{"compound": "AgMgBeAlTe4", "space_group": "P3m1", "method": "r2SCAN+rVV10", "E_form [eV per atom]": -0.40}
{"compound": "Al3SbTe3", "space_group": "P21", "method": "r2SCAN+rVV10", "density ρ [g/cm^3]": 4.46, "E_hull (compound itself excluded from the hull) [meV per atom]": 24, "atomisation energy per atom [eV per atom]": 3.48}
{"compound": "Mg3Ti2O7", "space_group": "P-1", "method": "HSE06 hybrid DFT", "calculated smallest direct gap [eV]": 4.94}
{"compound": "Al7O9", "space_group": "P-3", "method": "r2SCAN meta-GGA", "calculated band gap [eV]": 0.00}
{"compound": "Pt2Nb14N13", "space_group": "P3m1", "method": "r2SCAN meta-GGA", "density ρ [g/cm^3]": 9.27, "E_hull (compound itself excluded from the hull) [meV per atom]": 103, "atomisation energy per atom [eV per atom]": 6.82, "density of states at the Fermi energy [per eV per atom]": 0.23}
{"compound": "Cs2Cd3Te4", "space_group": "Ibam", "system": "(001) surface", "method": "r2SCAN+rVV10", "ionization energy [eV]": 3.09}
{"compound": "NaSrTaSiO6", "space_group": "F-43m", "method": "r2SCAN meta-GGA", "E_form [eV per atom]": -2.99}
{"compound": "Cs4Pr6OsI13", "space_group": "C2/m", "system": "(001) surface", "method": "r2SCAN+rVV10", "surface energy [J m⁻²]": 0.19}
{"compound": "anti-CdI2-type Ti2O", "space_group": "P-3m1", "method": "DFT (PBEsol)", "bulk modulus K [GPa]": 198}
{"compound": "(10-12) Y2HfGeN2 surface", "space_group": "P6_3/mmc", "method": "r2SCAN meta-GGA", "vacuum work function [eV]": 3.02}
{"compound": "Zn9In(CN2)10", "space_group": "P1", "system": "nonmagnetic calculation", "method": "r2SCAN meta-GGA", "density ρ [g/cm^3]": 3.43, "atomisation energy per atom [eV per atom]": 4.80}
{"compound": "(112) VIr4Be3 surface", "space_group": "Pmmn", "method": "r2SCAN meta-GGA", "surface energy [J m⁻²]": 2.99}
{"compound": "CoHfN2", "space_group": "P3m1", "method": "r2SCAN meta-GGA", "density ρ [g/cm^3]": 9.49, "E_hull (compound itself excluded from the hull) [meV per atom]": 118, "atomisation energy per atom [eV per atom]": 6.14, "density of states at the Fermi energy [per eV per atom]": 0.08}
{"compound": "SrC2", "space_group": "C2/m", "method": "HSE06 hybrid DFT", "calculated smallest direct gap [eV]": 3.99}
{"compound": "(01-12) Rh2O3 surface", "space_group": "R-3c", "method": "r2SCAN meta-GGA", "surface energy [J m⁻²]": 1.59}
{"compound": "LiAgF6", "space_group": "P-31c", "method": "HSE06 hybrid DFT", "calculated smallest direct gap [eV]": 3.61, "bandgap calculated with spin–orbit coupling (SOC) [eV]": 3.61}
{"compound": "Sr3Zr4N7", "space_group": "P2_1/m", "method": "r2SCAN meta-GGA", "bulk modulus K [GPa]": 150}
{"compound": "VSbO5", "space_group": "P2_12_12_1", "system": "neutral Va_{O} defect, O-rich", "method": "r2SCAN meta-GGA", "defect formation enthalpy ΔHf [eV]": 2.76}
{"compound": "BiW2O7", "space_group": "I4/mmm", "method": "r2SCAN+rVV10", "calculated band gap [eV]": 0.00}
{"compound": "(21-30) Cu3Sc2InO6 surface", "space_group": "P6_3/mcm", "method": "r2SCAN meta-GGA", "surface energy [J m⁻²]": 1.01}
{"compound": "ordered InAs0.25P0.75", "space_group": "P6_3mc", "method": "HSE06 hybrid DFT", "calculated band gap [eV]": 1.21}
{"compound": "Os2FeSb", "space_group": "Fm-3m", "system": "(210) surface", "method": "r2SCAN meta-GGA", "vacuum work function [eV]": 4.70}
{"compound": "BiSbO3", "space_group": "P21/c", "method": "r2SCANh", "magnetic moment [μ_B/atom]": 0.00}
{"compound": "Re16Al16Si15As", "space_group": "P4mm", "method": "r2SCAN meta-GGA", "density ρ [g/cm^3]": 9.99, "E_hull (compound itself excluded from the hull) [meV per atom]": 42, "atomisation energy per atom [eV per atom]": 5.71, "density of states at the Fermi energy [per eV per atom]": 0.12}
{"compound": "CsZr6C4Bi3", "space_group": "R-3m", "method": "r2SCAN meta-GGA", "E_form [eV per atom]": -0.85}
{"compound": "Ni4Sn3Sb9", "space_group": "Cm", "method": "r2SCAN meta-GGA", "E_form [eV per atom]": -0.13}
{"compound": "BaB2C5H2", "space_group": "C2/m", "method": "r2SCAN meta-GGA", "average volume per atom [Å³ per atom]": 13.9}
{"compound": "LaAuI2", "space_group": "C2/m", "method": "r2SCAN+rVV10", "bulk modulus K [GPa]": 25}
{"compound": "Pd3Au7", "space_group": "C2/m", "method": "r2SCAN meta-GGA", "average volume per atom [Å³ per atom]": 16.7}
{"compound": "GeRuIrTe3", "space_group": "Pca2_1", "method": "r2SCAN meta-GGA", "density ρ [g/cm^3]": 9.64, "E_hull (compound itself excluded from the hull) [meV per atom]": 119, "atomisation energy per atom [eV per atom]": 4.32, "density of states at the Fermi energy [per eV per atom]": 0.32}
{"compound": "Cu2Zn3Ga2", "space_group": "Ibam", "method": "r2SCAN meta-GGA", "E_form [eV per atom]": -0.01}
{"compound": "Cs3AlO3", "space_group": "C2/m", "system": "(110) surface", "method": "r2SCAN meta-GGA", "remark": "perhaps lowered by a distortion", "surface energy [J m⁻²]": 0.25}